Simulation summary

1. RuH(PF3)3* → RuH(PF3)2* + PF3* on Ru(0001): optB88-vdW//rev-vdW-DF2 (remark: the same calculation in rev-vdW-DF2 missed its lab check; an earlier saddle may be higher) activation barrier from the adsorbed reactant 0.40 eV
2. reaction Al(N(CH3)2)(CH3)2* → Al(N(CH3)2)(CH3)* + CH3* on Mo(321): optB88-vdW//rev-vdW-DF2 (remark: the same calculation in rev-vdW-DF2 missed its lab check) activation barrier from the adsorbed reactant 0.07 eV, energy of the transition state relative to the gas-phase reactant -2.90 eV
3. CH3OH(ads) → CH3O(ads) + H(ads) on hexagonal MoSi2(10-11) (Si termination): r2SCAN+rVV10//rev-vdW-DF2 (remark: the same calculation in rev-vdW-DF2 missed its lab check) activation barrier from the adsorbed reactant 0.37 eV, energy of the transition state relative to the gas-phase reactant -0.36 eV
4. *SiFI → *SiI + *F on t-WSi2(112) (tetragonal phase, Si-terminated): optB88-vdW//rev-vdW-DF2 (remark: the same calculation in rev-vdW-DF2 missed its lab check) activation barrier from the adsorbed reactant 0.75 eV